Simulation summary

At the r²SCAN level, Y3BiS6 (P21/m) (remark: has imaginary modes; without LO-TO splitting) shows a highest Γ-point phonon frequency of 335 cm-1.
According to r²SCAN+U, CrSnIrO6 (P42nm) (remark: without LO-TO splitting) has a highest Γ-point phonon frequency of 767 cm-1.
According to r²SCAN, Cr2AlC MAX phase (P63/mmc) (remark: without LO-TO splitting) has a highest Γ-point phonon frequency of 661 cm-1.
At the r²SCAN+U level, SrMn2F6 (P-31m) (remark: without LO-TO splitting) shows a highest Γ-point phonon frequency of 422 cm-1.
According to r²SCAN+rVV10, Mo3Te2Se2S2 (P3m1) (remark: has imaginary modes; without LO-TO splitting) has a highest Γ-point phonon frequency of 441 cm-1.
According to r²SCAN+rVV10, Mn2Ga2Se5 (P-3m1) (remark: without LO-TO splitting) has a highest Γ-point phonon frequency of 316 cm-1.
According to r²SCAN+rVV10, BaCaMgAsP (Cmc21) (remark: without LO-TO splitting) has a highest Γ-point phonon frequency of 327 cm-1.
At the r²SCAN+rVV10 level, CsSmGeS4 (P212121) (remark: without LO-TO splitting) shows a highest Γ-point phonon frequency of 425 cm-1.
According to r²SCAN+rVV10, CH3NH3AsO2·H2O (P21) (remark: without LO-TO splitting) has a highest Γ-point phonon frequency of 3372 cm-1.
According to r²SCAN+rVV10, AuIn5Te8 (C2) (remark: without LO-TO splitting) has a highest Γ-point phonon frequency of 179 cm-1.
At the r²SCAN level, Ti11Se4 (C2/m) (remark: without LO-TO splitting) shows a highest Γ-point phonon frequency of 318 cm-1.
At the r²SCAN level, Ba2Cu(BO3)2 (C2/m) (remark: without LO-TO splitting) shows a highest Γ-point phonon frequency of 1304 cm-1.
According to r²SCAN+rVV10, ordered SbTe0.5S2.5 (Cmcm) (remark: has imaginary modes; without LO-TO splitting) has a highest Γ-point phonon frequency of 367 cm-1.
At the r²SCAN level, ScSe2 (C2/m) (remark: without LO-TO splitting) shows a highest Γ-point phonon frequency of 275 cm-1.
At the r²SCAN level, Zr3Pd3Sb4 (I-43d) (remark: without LO-TO splitting) shows a highest Γ-point phonon frequency of 234 cm-1.
At the r²SCAN level, Ba2CaB2S6 (C2/m) (remark: without LO-TO splitting) shows a highest Γ-point phonon frequency of 839 cm-1.
At the r²SCAN+U level, AgNiF5 (C2/c) (remark: without LO-TO splitting) shows a highest Γ-point phonon frequency of 590 cm-1.
At the r²SCAN level, Cr2Al (I4/mmm) (remark: without LO-TO splitting) shows a highest Γ-point phonon frequency of 325 cm-1.
According to r²SCAN, Ca2AgO3 (C2/m) (remark: has imaginary modes; without LO-TO splitting) has a highest Γ-point phonon frequency of 478 cm-1.
At the r²SCAN level, Zr3Si (P42/n) (remark: without LO-TO splitting) shows a highest Γ-point phonon frequency of 337 cm-1.
At the r²SCAN level, NbP4O12 (C2/c) (remark: without LO-TO splitting) shows a highest Γ-point phonon frequency of 1351 cm-1.
At the r²SCAN level, foordite SnNb2O6 (remark: without LO-TO splitting) shows a highest Γ-point phonon frequency of 895 cm-1.
At the r²SCAN level, G-phase Mg6Ni16Si7 (remark: without LO-TO splitting) shows a highest Γ-point phonon frequency of 435 cm-1.
According to r²SCAN+rVV10, BaTm2S4 (Pnma) (remark: without LO-TO splitting) has a highest Γ-point phonon frequency of 335 cm-1.
At the r²SCAN level, Ba7Sc(BO3)6 (R-3) (remark: without LO-TO splitting) shows a highest Γ-point phonon frequency of 1242 cm-1.
At the r²SCAN+rVV10 level, PbSe2 (I4/mcm) (remark: has imaginary modes; without LO-TO splitting) shows a highest Γ-point phonon frequency of 272 cm-1.
At the r²SCAN level, Na5Nd4Ge4O16F (I-4) (remark: without LO-TO splitting) shows a highest Γ-point phonon frequency of 810 cm-1.
At the r²SCAN level, Hf2N2S (P63/mmc) (remark: without LO-TO splitting) shows a highest Γ-point phonon frequency of 644 cm-1.
According to r²SCAN, G-phase Hf6Ni16Ge7 (remark: without LO-TO splitting) has a highest Γ-point phonon frequency of 321 cm-1.
At the r²SCAN+U+rVV10 level, K2CoCl4 (P21/c) (remark: without LO-TO splitting) shows a highest Γ-point phonon frequency of 324 cm-1.
According to r²SCAN, TiO(SO4) (Pnma) (remark: has imaginary modes; without LO-TO splitting) has a highest Γ-point phonon frequency of 1267 cm-1.
According to r²SCAN, RhGeSbO6 (P-31c) (remark: without LO-TO splitting) has a highest Γ-point phonon frequency of 724 cm-1.